Simulation summary

Compound; Symmetry; System; Functional; Remark; Result
Ge; -; substitutional Na, charge -3, Na relaxed off the site, like an interstitial beside a vacancy, no free-carrier scattering, 1e20 defects/cm³; r2SCAN + T-matrix and Boltzmann transport; "this method missed its lab check on dopants that give free carriers; rough, as an atom is too loosely held to be harmonic"; "average phonon-defect scattering rate at 0.5 THz due to the mass difference only 0.0050 ns⁻¹; average phonon-defect scattering rate at 1 THz due to the mass difference only 0.083 ns⁻¹; average phonon-defect scattering rate at 1.5 THz due to the mass difference only 0.48 ns⁻¹; average phonon-defect scattering rate at 2 THz due to the mass difference only 3.0 ns⁻¹; average phonon-defect scattering rate at 3 THz due to the mass difference only 19 ns⁻¹; average phonon-defect scattering rate at 4 THz due to the mass difference only 23 ns⁻¹"
bixbyite In2O3; Ia-3; B substituting for In, C2-symmetric In site, charge +2, B relaxed off the site, no free-carrier scattering, 1e20 defects/cm³; r2SCAN + T-matrix and Boltzmann transport; this method missed its lab check on dopants that give free carriers; "average phonon-defect scattering rate at 0.5 THz due to the mass difference only 0.012 ns⁻¹; average phonon-defect scattering rate at 1 THz due to the mass difference only 0.18 ns⁻¹; average phonon-defect scattering rate at 1.5 THz due to the mass difference only 0.85 ns⁻¹; average phonon-defect scattering rate at 2 THz due to the mass difference only 2.5 ns⁻¹; average phonon-defect scattering rate at 3 THz due to the mass difference only 11 ns⁻¹; average phonon-defect scattering rate at 4 THz due to the mass difference only 35 ns⁻¹"
ZnInGaO4; R3m; Pb substituting for Ga, ordered model, charge +1, no free-carrier scattering, 1e20 defects/cm³; HSE06 (partly with r2SCAN force constants) + T-matrix and Boltzmann transport; "the same calculation in r2SCAN missed its lab check on dopants that give free carriers; the real, disordered material conducts heat much less well"; "average phonon-defect scattering rate at 0.5 THz due to the mass difference only 0.022 ns⁻¹; average phonon-defect scattering rate at 1 THz due to the mass difference only 0.41 ns⁻¹; average phonon-defect scattering rate at 1.5 THz due to the mass difference only 3.0 ns⁻¹; average phonon-defect scattering rate at 2 THz due to the mass difference only 11 ns⁻¹; average phonon-defect scattering rate at 3 THz due to the mass difference only 21 ns⁻¹; average phonon-defect scattering rate at 4 THz due to the mass difference only 44 ns⁻¹"
GaN; -; Cu substituting for Ga, neutral, 2 unpaired electrons, 1e20 defects/cm³; r2SCAN + T-matrix and Boltzmann transport; "this method missed its lab check; leaves out scattering by the defect's spin or reorientation; rough, as its electronic state depends on the k-points"; "average phonon-defect scattering rate at 1 THz due to the mass difference only 0.00036 ns⁻¹; average phonon-defect scattering rate at 1.5 THz due to the mass difference only 0.0019 ns⁻¹; average phonon-defect scattering rate at 2 THz due to the mass difference only 0.0062 ns⁻¹; average phonon-defect scattering rate at 3 THz due to the mass difference only 0.038 ns⁻¹; average phonon-defect scattering rate at 4 THz due to the mass difference only 0.21 ns⁻¹; average phonon-defect scattering rate at 6 THz due to the mass difference only 1.2 ns⁻¹"